First-principles data

With LAK on r²SCAN geometries, we obtain for an O atom (bonded to 3 In and 1 Ga; 3.94 Å from the defect) at interstitial H (charge -1; as a hydroxyl; nearest metals In at 2.3 Å, Zn at 2.4 Å, In at 2.5 Å, Zn at 2.5 Å and In at 2.7 Å) in amorphous oxide with a metal composition of In:Ga:Zn = 4:1:1 (remark: such values missed their lab check; a learned potential made the glass; it may ionize in a larger cell; metals trap two of the electrons, and in HSE06 such forms are almost never as stable as charge +1; the sign means little, as η is near 1) a ¹⁷O quadrupolar coupling constant C_Q of -1.93 MHz. With LAK on r²SCAN geometries, we obtain for an O atom (bonded to 1 In and 3 Zn; 3.13 Å from the defect) at an O vacancy holding one H (charge +1; as H on metal; the missing O was bonded to 1 In, 1 Ga and 2 Zn; nearest metals Zn at 1.9 Å, Zn at 1.9 Å, In at 2.3 Å, Ga at 2.9 Å and Ga at 3.6 Å) in amorphous In-Ga-Zn oxide (In:Ga:Zn = 1:1:2) (remark: such values missed their lab check; a learned potential made the glass) a ¹⁷O quadrupolar coupling constant C_Q of 2.07 MHz. Calculations on an O atom (bonded to 1 In and 2 Ga at 1.82 to 2.09 Å) (the higher in coupling of 2 such) in low-density a-InGaZnO4 (ρ = 4.75 g/cm³) (pristine, quenched model 3) with r²SCAN with semicore states (remark: such values missed their lab check; a learned potential made the glass) yield a ¹⁷O quadrupolar coupling constant C_Q of 5.27 MHz. With r²SCAN, we obtain for an O atom (neighbours Ga at 1.81 Å (which has 4 O), Ga at 1.86 Å (5 O), Ga at 2.29 Å (4 O); 2.44 Å from the defect) at interstitial H (charge -1; as H on metal; nearest metals Zn at 1.7 Å, Ga at 1.7 Å, Zn at 3.1 Å, Ga at 3.2 Å and Zn at 3.2 Å) in amorphous oxide of Ga and Zn in the atomic ratio 5:1 (remark: such values missed their lab check; a learned potential made the glass; usually not the lowest form at this charge; includes a lasting rearrangement of the glass) a ¹⁷O quadrupolar coupling constant C_Q of 5.20 MHz and a η (EFG) of 0.75. Calculations on an O atom (bonded to 1 Ga and 2 Zn; 3.25 Å from the defect) at an O vacancy (charge +2; the missing O was bonded to 1 Ga and 2 Zn; nearest metals Ga at 1.9 Å, Zn at 2.9 Å, Ga at 2.9 Å, Zn at 3.0 Å and Zn at 3.1 Å) in amorphous oxide of Ga and Zn in the atomic ratio 2:1 with LAK on r²SCAN geometries (remark: such values missed their lab check; a learned potential made the glass) yield a ¹⁷O quadrupolar coupling constant C_Q of 3.58 MHz. Calculations on an O atom (bonded to 1 In and 3 Zn; 3.01 Å from the defect) at interstitial H (charge -1; as H on metal; nearest metals Zn at 1.7 Å, Zn at 1.8 Å, In at 2.2 Å, Zn at 3.3 Å and Zn at 3.3 Å) in amorphous In-Zn oxide (In:Zn = 1:1) with r²SCAN (remark: such values missed their lab check; a learned potential made the glass; usually not the lowest form at this charge; includes a lasting rearrangement of the glass) yield a ¹⁷O quadrupolar coupling constant C_Q of 1.55 MHz and a η (EFG) of 0.64. With r²SCAN, we obtain for an O atom (bonded to 4 In; 2.94 Å from the defect) at an O vacancy holding two H (charge +2; as one H on metal and a hydroxyl; the missing O was bonded to 4 In; nearest metals In at 2.1 Å, In at 2.2 Å, In at 2.3 Å, In at 2.6 Å and In at 3.6 Å) in amorphous oxide of In and Ga in the atomic ratio 2:1 (remark: such values missed their lab check; a learned potential made the glass; the sign means little, as η is near 1) a ¹⁷O quadrupolar coupling constant C_Q of -1.79 MHz and a η (EFG) of 0.99. Calculations on an O atom (bonded to 2 Ga and 2 Zn; 2.68 Å from the defect) at an O vacancy holding two H (charge +2; as one H on metal and a hydroxyl; the missing O was bonded to 1 In, 1 Ga and 2 Zn; nearest metals Ga at 1.9 Å, Zn at 2.0 Å, Zn at 2.2 Å, In at 3.1 Å and Ga at 3.5 Å) in amorphous In-Ga-Zn oxide (In:Ga:Zn = 1:3:6) with r²SCAN (remark: such values missed their lab check; a learned potential made the glass) yield a ¹⁷O quadrupolar coupling constant C_Q of -3.13 MHz and a η (EFG) of 0.61. With LAK on r²SCAN geometries, we obtain for an O atom (bonded to 2 In and 1 Zn; 3.97 Å from the defect) at an O vacancy holding two H (charge +2; as one H on metal and a hydroxyl; the missing O was bonded to 2 In and 1 Ga; nearest metals Ga at 1.9 Å, In at 2.1 Å, In at 2.2 Å, Ga at 3.2 Å and Ga at 3.2 Å) in amorphous oxide with a metal composition of In:Ga:Zn = 1:3:2 (remark: such values missed their lab check; a learned potential made the glass) a ¹⁷O quadrupolar coupling constant C_Q of 5.60 MHz. With HSE06 on r²SCAN geometries, we obtain for an O atom (bonded to 1 In, 1 Ga and 1 Zn at 1.83 to 2.11 Å) in amorphous oxide with a metal composition of In:Ga:Zn = 2:1:1 (pristine, quenched model 7) (remark: such values missed their lab check; a learned potential made the glass) a ¹⁷O quadrupolar coupling constant C_Q of 3.05 MHz.